First-principles data

quadruple perovskite CaCu3Mn4O12 (space group Im-3), T = 300 K by r2SCAN+U => isotopically pure lattice thermal conductivity 18 W/(m K), isochoric heat capacity 3.32 MJ/(m³ K), heat capacity weighted anharmonic linewidth percent of frequency 1.0, cubic forces at classical thermal displacements percent of harmonic 15